When a (111)-oriented surface of NaTl-type LiCd (space group No. 227) (film thickness 3.8 Å) is calculated with LDA (VWN) (remark: doubtful), the electronic density of states near the Fermi level (within about 0.2 eV) is 0.297 states/eV per atom.
When a (11-20)-oriented surface of rhombohedral copper gallium telluride (space group No. 166) (film thickness 8.1 Å) is calculated with PBE, the electronic density of states near the Fermi level (within about 0.2 eV) is 0.454 states/eV per atom.